Crystal, Space group, System, Theory, Lattice parameter along the a axis [Å], ⟨d⟩ from the doped site to its 16 NNs [Å], Lattice volume change on a per-atom basis [%]
NpIr2, Fd-3m, "Hf substituting for Np, 1 in 8", DFT-PBEsol, 7.430, 3.106, -0.911